Calculated properties

Task: estimate the r²SCAN result for Cl on O's site next to Cl on O's site in alpha-Al2O3 (R-3c) (charge +2).
Answer: Bader partial charge q on one oxygen atom lying 4.4 Å from the defect center -1.67 e

Task: estimate the r2SCAN on r2SCAN+rVV10 geometries result for a surface O atom (bonded to 2 H and Hf; donating an H bond to Cl, donating an H bond to O; 1.2 Å below the adsorbate-free surface's top heavy atom) beside intact adsorbed BCl3 on amorphous HfO2 with 6.7 OH per nm² (coverage 0.84 per nm²) (remark: one small patch, and a learned potential made the glass; a bond of the surface opens).
Answer: atoms-in-molecules (AIM) charge on O in the ground state -1.41 e and q_Bader(O) with the core hole (hole charge included) -0.87 e

Q: What does r²SCAN give for a Zr dopant on an In site adjacent to a missing In atom (Zr_In–v_In) in bixbyite In2O3 (Ia-3) (charge -2, on the In site with 6 O at 2.18 Å and the In site with 6 O at 2.13 to 2.23 Å, atom: O with 1 Zr at 2.06 Å and 2 In at 2.07 to 2.11 Å, 2.1 Å from the defect)?
A: The QTAIM atomic charge of O in the ground state is -1.28 e and the defect-induced change in the Bader charge on oxygen is 0.01 e.

Q: What does r2SCAN on r2SCAN+rVV10 geometries give for a surface O atom (bonded to 2 Ti, and to Mo of the adsorbate; 0.1 Å above the adsorbate-free surface's top heavy atom) beside the adsorbed product of the step MoO2Cl* → MoO2* + Cl* (earlier: MoO2Cl2 dissociates at its bond to Cl) on bare (101) surface of anatase TiO2 (coverage = 0.86/nm2) (remark: the product may have lower forms)?
A: The atoms-in-molecules (AIM) charge on O in the ground state is -1.14 e and the q_Bader(O) with the core hole (hole charge included) is -0.74 e.

Q: What does r²SCAN give for a F dopant on an O site adjacent to a Si dopant on a Hf site (F_O–Si_Hf) in HfZrO4 (Pc) (polar o-phase, (001) planes stacked Hf/Zr/Hf/Zr, q = +1, O site with 2 × d(Hf–O) of 2.04–2.13 Å and 1 × d(Zr–O) of 2.17 Å)?
A: The Bader partial charge q on one oxygen atom lying 4.2 Å from the defect center is -1.32 e and the Bader partial charge q on one oxygen atom lying 4.5 Å from the defect center is -1.32 e.

Q: What does r²SCAN give for O on N's site at the inversion domain boundary of the type IDB* on (10-10) in GaN (P63mc) (charge +1)?
A: The Q_Bader(O), site nearest the fault plane is -1.36 e, the d_NN(O), site closest to fault plane is 1.994 Å, the Bader charge of O far from the fault is -1.35 e and the d_NN(O) far from the fault is 2.026 Å.

Task: estimate the r2SCAN on r2SCAN+rVV10 geometries result for an O atom (in a molecule with no bond to the surface; bonded to C; accepting 2 H bonds from O) of intact adsorbed benzaldehyde on α-cristobalite SiO2(101) with 4.9 single silanols per nm² (coverage 0.61 per nm²).
Answer: atoms-in-molecules (AIM) charge on O in the ground state -1.20 e, q_Bader(O) with the core hole (hole charge included) -0.72 e and adsorbate Bader electron gain in the core-hole state (overstates charge transfer) 0.12

Task: estimate the r2SCAN on r2SCAN+rVV10 geometries result for an O atom (bonded to C, and to Si of the surface; accepting an H bond from O) of intact adsorbed acetylacetone (enol) on NiSi(010) (clean surface, Pnma indexing, b = shortest axis) (coverage = 0.89/nm2) (remark: the thin slab distorts; the surface is metastable, as it has a lower form).
Answer: atoms-in-molecules (AIM) charge on O in the ground state -1.37 e, q_Bader(O) with the core hole (hole charge included) -0.83 e and adsorbate Bader electron gain in the core-hole state (overstates charge transfer) 0.50

Task: estimate the r²SCAN result for a Cd dopant on a Zn site (Cd_Zn) in ZnO (in the q = 0 charge state).
Answer: average net Bader charge of 4 oxygen atoms at a distance of 2.2 Å from the defect centre -1.25 e, Bader partial charge q on one oxygen atom lying 3.2 Å from the defect center -1.27 e, average net Bader charge of 10 zinc atoms at a distance of 3.3 Å from the defect centre 1.27 e, average net Bader charge of 2 oxygen atoms at a distance of 3.8 Å from the defect centre -1.27 e and Bader partial charge q on one zinc atom lying 5.2 Å from the defect center 1.27 e

Task: estimate the r²SCAN result for a missing N atom adjacent to H in an interstitial position (v_N–H_i) in sinoite (Si2N2O) (charge -2, atom: O with 2 Si at 1.59 to 1.78 Å, 2.4 Å from the defect).
Answer: QTAIM atomic charge of O in the ground state -1.62 e and defect-induced change in the Bader charge on oxygen 0.02 e

Task: estimate the r2SCAN on r2SCAN+rVV10 geometries result for an O atom (in HO2; bonded to H and O, and to Zn of the surface) of reacted H2O2 (split into HO2 (on Zn) and H (on O)) on pristine surface of amorphous InGaZnO4 (coverage = 0.86/nm2) (remark: one small patch, and a learned potential made the glass; other products may be lower; less sure, as electrons probably drifted into a level that the hole pulls down).
Answer: q_Bader(O) with the core hole (hole charge included) -0.51 e and adsorbate Bader electron gain in the core-hole state (overstates charge transfer) 0.32

Task: estimate the r²SCAN result for H in an interstitial position (H_i) in rutile GeO2 (P4_2/mnm) (charge +1, atom: O with 1 H at 0.99 Å and 3 Ge at 2.01 to 2.06 Å, 1.0 Å from the defect).
Answer: QTAIM atomic charge of O in the ground state -1.30 e and defect-induced change in the Bader charge on oxygen -0.01 e

Task: estimate the r2SCAN on r2SCAN+rVV10 geometries result for an O atom (bonded to C; 4.2 Å above the adsorbate-free surface's top heavy atom; one of 3 alike) of intact adsorbed Mo(CO)6 on bare Si(100) p(2×2) surface with tilted dimers (coverage = 0.85/nm2) (remark: at best metastable, as a reacted form is lower).
Answer: atoms-in-molecules (AIM) charge on O in the ground state -1.14 e and difference between the highest and lowest initial-state O 1s shifts of like atoms 0.13 eV

Task: estimate the r2SCAN on r2SCAN+rVV10 geometries result for an O atom (in C5H8O2; bonded to C, and to Si of the surface; accepting an H bond from O) of reacted acetylacetone (enol) (inserted into a surface Ge-Si bond) on (OH + H)/Si0.5Ge0.5(100) (Si–OH and Ge–H on each dimer, alternate sides of the row) (coverage = 0.82/nm2) (remark: one random arrangement of the alloy; other products may be lower).
Answer: atoms-in-molecules (AIM) charge on O in the ground state -1.42 e, q_Bader(O) with the core hole (hole charge included) -0.84 e and adsorbate Bader electron gain in the core-hole state (overstates charge transfer) 0.33

Q: What does r²SCAN give for H in an interstitial position (H_i) in rhombohedral LaAlO3 (charge -1, atom: O with 2 Al at 1.92 Å and 4 La at 2.45 to 2.95 Å, 2.1 Å from the defect)?
A: The QTAIM atomic charge of O in the ground state is -1.53 e and the defect-induced change in the Bader charge on oxygen is 0.02 e.

Q: What does r²SCAN give for an O atom (bonded to 2 Hf at 2.09 to 2.72 Å and 3 Mo at 2.12 to 2.16 Å; 1.4 Å outside the electrode's outer plane) in a stack of monoclinic HfO2(010) between Mo(110) electrodes (remark: one small model of the interface)?
A: The oxygen net charge from Bader partitioning of the ground-state density is -1.30 e.

Task: estimate the r2SCAN on r2SCAN+rVV10 geometries result for an O atom (in O2; bonded to O, and to As of the surface) of reacted O3 (split into O2 (on As and Ga) and O (on Ga)) on clean GaAs(110) (coverage = 0.74/nm2) (remark: other products may be lower).
Answer: atoms-in-molecules (AIM) charge on O in the ground state -0.51 e

Q: What does r2SCAN on r2SCAN+rVV10 geometries give for an O atom (bonded to 3 Mo of the surface) of reacted CO2 (split into O (on Mo) and CO (on Mo)) on bare Mo(110) (coverage 0.89 per nm²) (remark: other products may be lower)?
A: The atoms-in-molecules (AIM) charge on O in the ground state is -1.10 e, the q_Bader(O) with the core hole (hole charge included) is -0.76 e and the adsorbate Bader electron gain in the core-hole state (overstates charge transfer) is 0.68.

Task: estimate the r²SCAN result for an O atom (bonded to 1 Ti at 1.96 Å and 2 Hf at 2.09 to 2.24 Å; 2.3 Å from the defect's centre; 2.1 Å into the amorphous HfO2 from the electrode's outer plane) at an O vacancy (2.1 Å into the amorphous HfO2 from the electrode's outer plane) in a stack of metal-insulator-metal stack (amorphous HfO2, TiN(001) electrodes, O excess of 5.2 atoms/nm²) (remark: one small model of the interface; the stack has a lower, rebuilt form).
Answer: oxygen net charge from Bader partitioning of the ground-state density -1.32 e and electron gain Δn at the core-hole site (bands within ~1 eV of E_F) 0.00

Q: What does r²SCAN give for O in an interstitial position (O_i) in Au (Fm-3m) (most favorable position, O 4-fold coordinated by Au)?
A: The partial charge on oxygen from Bader analysis is -0.86 e and the Bader atomic volume of oxygen is 9.5 Å³.

Task: estimate the r2SCAN on r2SCAN+rVV10 geometries result for an O atom (bonded to C and Si) of intact adsorbed Si(OEt)4 on CoSi2(111) without adsorbates, its outer trilayer consisting of one Co plane between two Si planes (coverage = 0.91/nm2).
Answer: atoms-in-molecules (AIM) charge on O in the ground state -1.38 e

Task: estimate the r²SCAN result for an O atom (bonded to 3 Ti at 2.18 to 2.25 Å and 2 Zr at 2.26 to 2.27 Å; 1.3 Å outside the electrode's outer plane that the polarization points towards) in a stack of orthorhombic Hf0.5Zr0.5O2 sandwiched between two TiN(111) electrodes (remark: one small model of the interface; the stack's own moments are left out).
Answer: oxygen net charge from Bader partitioning of the ground-state density -1.44 e

Task: estimate the r2SCAN on r2SCAN+rVV10 geometries result for an O atom (in OH; bonded to H, and to 2 Cu of the surface) of reacted H2O2 (split into 2 × OH (on Cu)) on adsorbate-free Cu(111) (coverage = 1.14/nm2) (remark: other products may be lower).
Answer: atoms-in-molecules (AIM) charge on O in the ground state -1.19 e, q_Bader(O) with the core hole (hole charge included) -0.82 e and adsorbate Bader electron gain in the core-hole state (overstates charge transfer) 0.48

Task: estimate the r2SCAN on r2SCAN+rVV10 geometries result for an O atom (in O3Ru; bonded to Ru, and to 2 Ru of the surface) of the adsorbed product of the step RuO4 → RuO3* + O* on bare Ru(0001) (coverage 0.99 per nm²) (remark: the product may have lower forms).
Answer: atoms-in-molecules (AIM) charge on O in the ground state -0.83 e, q_Bader(O) with the core hole (hole charge included) -0.64 e and adsorbate Bader electron gain in the core-hole state (overstates charge transfer) 0.87

Task: estimate the r²SCAN result for Li on Zr's site in monoclinic ZrO2 (P21/c) (charge -3, atom: O with 2 Zr at 1.97 to 2.05 Å and 1 Li at 2.02 Å, 2.0 Å from the defect).
Answer: QTAIM atomic charge of O in the ground state -1.27 e and defect-induced change in the Bader charge on oxygen 0.03 e

Task: estimate the r2SCAN on r2SCAN+rVV10 geometries result for a surface O atom (bonded to Si, and to Si of the adsorbate; 0.1 Å above the adsorbate-free surface's top heavy atom) beside the adsorbed product of the step O-H* + SiMe3(NMe2) → O-SiMe3* + HNMe2 on OH-terminated 4H-SiC(0001) (one OH per surface Si atom) (coverage = 1.02/nm2) (remark: an idealized termination; the product may have lower forms).
Answer: atoms-in-molecules (AIM) charge on O in the ground state -1.64 e and q_Bader(O) with the core hole (hole charge included) -0.94 e

Q: What does r²SCAN give for a Nb dopant on a Sn site adjacent to a missing Sn atom (Nb_Sn–v_Sn) in tetragonal rutile SnO2 (in the q = -3 charge state)?
A: The average net Bader charge of 2 oxygen atoms at a distance of 1.4 Å from the defect centre is -1.11 e, the average net Bader charge of 2 oxygen atoms at a distance of 2.6 Å from the defect centre is -1.18 e, the average net Bader charge of 2 oxygen atoms at a distance of 2.7 Å from the defect centre is -1.28 e, the average net Bader charge of 4 oxygen atoms at a distance of 3.5 Å from the defect centre is -1.27 e, the Bader partial charge q on one oxygen atom lying 3.9 Å from the defect center is -1.29 e and the average net Bader charge of 2 tin atoms at a distance of 4.5 Å from the defect centre is 2.54 e.

Task: estimate the r²SCAN result for O in an interstitial position (O_i) in Co (Fm-3m) (108-atom host supercell).
Answer: partial charge on oxygen from Bader analysis -1.16 e, shortest O-Co interatomic distance 1.93 Å, number of nearest neighbors of the O atom 6, Ω_rel 9.8 Å³ and hydrostatic component of the elastic dipole, Tr(P)/3 12.8 eV

Q: What does r²SCAN give for one oxygen atom introduced into the amorphous Ta4N5 structure (single supercell, lowest-energy position, d(Ta) = 1.96, 2.12, 2.14 Å) (remark: a most stable site has a host atom moved to another place, and a lower one may have been missed; a learned potential made the glass)?
A: The AIM charge of O is -1.26 e, the approx. partial volume V_O is 2.7 Å³ and the greatest distance moved by a host atom (one of the nitrogen atoms) is 1.60 Å.

Q: What does r2SCAN on r2SCAN+rVV10 geometries give for an O atom (in OH; bonded to H, and to Al and Ni of the surface; donating an H bond to O) of reacted acetic acid (split into C2H3O (on Al and Ni) and OH (on Al and Ni)) on bare NiAl(110) (coverage 1.08 per nm²) (remark: other products may be lower)?
A: The atoms-in-molecules (AIM) charge on O in the ground state is -1.41 e, the q_Bader(O) with the core hole (hole charge included) is -0.93 e and the adsorbate Bader electron gain in the core-hole state (overstates charge transfer) is 0.44.

Q: What does r²SCAN give for Sb on Y's site in cubic Y2O3 (Ia-3) (charge -2, on the Y site with 6 O at 2.25 to 2.33 Å, atom: O with 3 Y at 2.12 to 2.22 Å, 3.4 Å from the defect)?
A: The QTAIM atomic charge of O in the ground state is -1.42 e and the defect-induced change in the Bader charge on oxygen is 0.05 e.